We ran r²SCAN+rVV10 shifted to the HSE06 gap on K3La3ZrSe8 (space group R-3m) and found that its refractive index at long wavelengths is 2.33, its electronic permittivity is 5.41, its refractive index at 589 nm is 2.54, its birefringence at long wavelengths is 0.200, its birefringence at 589 nm is 0.297 and its onset of direct absorption at 1 per μm is 2.69 eV. When RbTlMgI4 (space group P2_1/m) is calculated with r²SCAN+rVV10, the nearest neighbours (Mg–I) is 2.70 Å, the nearest neighbours (Tl–I) is 3.50 Å and the nearest neighbours (Rb–I) is 3.59 Å. We ran r2SCAN meta-GGA on Ta6CoGa2 (space group P-62m) and found that its colour CIELAB (L*) is 78, its colour CIELAB (a*) is 0.00, its colour CIELAB (b*) is 2 and its colour CIELAB (C*) is 2. When Pd8Ga2Al (space group C2/m) is calculated with r2SCAN meta-GGA, the permittivity at 633 nm (ε1) is -6.4 and the permittivity at 633 nm (ε2) is 17. When K2PtI2Br4 (space group I4/mmm) is calculated with r²SCAN + spin-orbit coupling, the valence spin splitting is 0.00 meV, the valence spin splitting coefficient α is 0.00 eV Å, the conduction spin splitting is 0.00 meV and the conduction spin splitting coefficient α is 0.00 eV Å. We ran r²SCAN+rVV10 on K5AuAs2 (space group P6_3/mmc) and found that its field gradient Vzz (As) is 7.98 ×10²¹ V/m², its field gradient's asymmetry (As) is 0.00, its quadrupole coupling size (As) is 60.0 MHz and its highest NQR line (As) is 30.0 MHz. We ran r²SCAN+rVV10 on Ni2PtSe6 (space group C2/m) and found that its states at the Fermi level per eV per atom of its element (Ni 3d) is 0.61, its states at the Fermi level per eV per atom of its element (Pt 5d) is 0.22 and its states at the Fermi level per eV per atom of its element (Se 4p) is 0.37. When MnC4N6 (space group P42/mnm) is calculated with r2SCAN meta-GGA, the energy above hull is 301 meV/atom, the cohesive energy is 5.49 eV/atom and the density is 1.70 g/cm³. We ran r²SCAN+U+rVV10 on Rb2WBr5Cl (space group Fmm2) and found that its field gradient Vzz (Rb) is 1.28 ×10²¹ V/m², its field gradient's asymmetry (Rb) is 0.13, its quadrupole coupling size (Rb) is 4.12 MHz, its highest NQR line (Rb) is 2.06 MHz, its field gradient Vzz (W) is -25.5 ×10²¹ V/m² and its field gradient's asymmetry (W) is 0.32. We ran r²SCAN+rVV10 on C12H16Cl4N2O6Pd (space group P-1) and found that its electron density of states mass is 3.0 m_e, its effective density of conduction states at 300 K is 1.3e+20 per cm³, its distance to the next conduction band is 0.19 eV, its hole density of states mass is 23 m_e, its effective density of valence states at 300 K is 2.7e+21 per cm³ and its distance to the next valence band is 0.04 eV. We ran r²SCAN+rVV10 on Cs2TaBr4F2 (space group C2/m) and found that its mean Bader basin volume (Cs) is 37.2 Å³, its mean Bader basin volume (Ta) is 12.6 Å³, its mean Bader basin volume (Br) is 38.8 Å³ and its mean Bader basin volume (F) is 17.7 Å³. We ran r²SCAN + spin-orbit coupling on BiGaO3 (space group Pnma) and found that its valence spin splitting is 0.00 meV, its valence spin splitting coefficient α is 0.00 eV Å, its conduction spin splitting is 0.00 meV and its conduction spin splitting coefficient α is 0.00 eV Å. When Ag2CuGeSe4 (space group I-4) is calculated with r2SCAN meta-GGA, the interband ε2 (0.5 eV) is 20, the interband ε2 (0.75 eV) is 9.7, the interband ε2 (1 eV) is 5.6, the interband ε2 (1.25 eV) is 2.5, the interband ε2 (1.5 eV) is 1.3 and the interband ε2 (2 eV) is 4.2. We ran r2SCAN meta-GGA on Ni4Sb (space group Imma) and found that its formation energy is 0.00 eV per atom. When ordered SnTe0.25Se0.75 (space group Pm) is calculated with HSE06 hybrid DFT, the computed band gap is 0.00 eV. We ran r2SCAN meta-GGA on Ca4Mg3Ga (space group P4/mmm) and found that its reflectance (450 nm) is 55 %, its reflectance (550 nm) is 61 %, its reflectance (633 nm) is 64 % and its reflectance (650 nm) is 65 %. When Y3NbO7 (space group P-1) is calculated with r²SCAN shifted to the HSE06 gap, the refractive index at long wavelengths is 2.04, the electronic permittivity is 4.17, the refractive index at 589 nm is 2.09, the birefringence at long wavelengths is 0.058, the birefringence at 589 nm is 0.064 and the Abbe number is 32. We ran r²SCAN+U on CeI2Br (space group P2_1/m) and found that its other spins edge below the valence band top is 0.01 eV and its other spins edge above the conduction band bottom is 0.87 eV. When ilmenite-type LiAsO3 (space group R-3) is calculated with r²SCAN shifted to the HSE06 gap, the onset of direct absorption at 1 per μm is 6.07 eV, the computed onset above band gap is 0.22 eV, the onset of direct absorption at 10 per μm is 6.52 eV, the direct absorption at 589 nm is 0.00 per μm and the efficiency of an ideal solar cell 0.5 μm thick by direct absorption is 0.0 %. We ran r2SCAN meta-GGA on La3RuIn3Ge2 (space group P-62m) and found that its electrons per atom (filled shells, In 5s) is 1.1, its band centre from the Fermi level (filled shells, In 5s) is -5.75 eV, its electrons per atom (filled shells, In 5p) is 1.9, its band centre from the Fermi level (filled shells, In 5p) is -2.76 eV, its electrons per atom (filled shells, Ge 4s) is 1.3 and its band centre from the Fermi level (filled shells, Ge 4s) is -8.35 eV. We ran r2SCAN meta-GGA on FeRh4Ge2 (space group R-3m) and found that its magnetisation is 0.50 T and its spin polarisation at Fermi level is -12 %. We ran r2SCAN meta-GGA on Y3Ta2N6 (space group I4/mmm) and found that its electrons per atom (filled shells, Y 4d) is 1.4, its band centre from the Fermi level (filled shells, Y 4d) is -4.54 eV, its electrons per atom (filled shells, Ta 5d) is 2.8, its band centre from the Fermi level (filled shells, Ta 5d) is -5.56 eV, its electrons per atom (filled shells, N 2p) is 4.1 and its band centre from the Fermi level (filled shells, N 2p) is -4.64 eV. We ran r²SCAN+rVV10 on CsAlP2S7 (space group C2) and found that its nearest neighbours (P–S) is 2.02 Å, its nearest neighbours (Al–S) is 2.41 Å and its nearest neighbours (Cs–S) is 3.51 Å. When CsCuBr3 (space group C222_1) is calculated with r²SCAN+U+rVV10, the formation energy is -1.13 eV per atom. We ran r2SCAN meta-GGA on ZnSeO3 (space group P2_1/c) and found that its mean Bader charge (Zn) is 1.41 e, its mean Bader charge (Se) is 2.06 e and its mean Bader charge (O) is -1.16 e. When double perovskite Ba2NiWO6 is calculated with r²SCAN+U, the electrons per atom (filled shells, Ba 5p) is 5.9, the band centre from the valence band top (filled shells, Ba 5p) is -10.13 eV, the electrons per atom (filled shells, Ni 3d) is 8.2, the band centre from the valence band top (filled shells, Ni 3d) is -2.53 eV, the electrons per atom (filled shells, W 5d) is 3.1 and the band centre from the valence band top (filled shells, W 5d) is -3.86 eV. When Y4Au3Al (space group Pmm2) is calculated with r2SCAN meta-GGA, the reflectance (450 nm) is 45 %, the reflectance (550 nm) is 57 %, the reflectance (633 nm) is 61 % and the reflectance (650 nm) is 61 %. When MoRh3Zn2 (space group P4/mmm) is calculated with r2SCAN meta-GGA (remark: metallic, and in good metals electrons carry most of the heat), the bulk over shear modulus is 2.34, the longitudinal sound speed is 5.68 km/s, the transverse sound speed is 2.96 km/s, the mean sound speed is 3.32 km/s, the Debye temperature is 412 K and the minimum lattice thermal conductivity is 1.1 W/(m K). We ran r2SCAN meta-GGA on TaVW6 (space group P4/mmm) and found that its nearest neighbours (V–W) is 2.72 Å, its nearest neighbours (W–W) is 2.72 Å and its nearest neighbours (Ta–W) is 2.75 Å. We ran r²SCAN + spin-orbit coupling on microcline KAlSi3O8 and found that its valence spin splitting is 0.00 meV, its valence spin splitting coefficient α is 0.00 eV Å, its conduction spin splitting is 0.00 meV and its conduction spin splitting coefficient α is 0.00 eV Å. We ran r2SCAN meta-GGA on MgCo2B6 (space group Immm) and found that its colour CIELAB (L*) is 75, its colour CIELAB (a*) is 1, its colour CIELAB (b*) is 11 and its colour CIELAB (C*) is 11. When Ta2Rh3Pt4 (space group C2/m) is calculated with r2SCAN meta-GGA, the shear modulus is 118 GPa, the Young's modulus is 309 GPa, the Poisson ratio is 0.32, the density is 17.8 g/cm³, the hydrostatic bulk modulus is 280 GPa and the universal anisotropy index is 0.54.